## intermetallic Co₂Pt in Pnma, (100) face, 10.3-Å-thick slab
GGA-PBEsol results
surface energy: 2.60 J m⁻²

## PtPdTeSe₃ in Pc, (010) face, 18.0-Å-thick slab
r2SCAN meta-GGA results
remark: doubtful: it includes the strain energy of another functional's geometry
surface energy: 0.72 J m⁻²

## NbRuCu in I4mm, (110) surface, 6.8 Å film
BEEF-vdW results
remark: doubtful: it includes the strain energy of another functional's geometry
surface energy: 2.00 J m⁻²

## Ga4NP2As in P3m1, (11-20) surface, 5.6 Å film
GGA-PBEsol results
remark: doubtful: the reference from which the result counts may be unsound
surface energy: 0.59 J m⁻²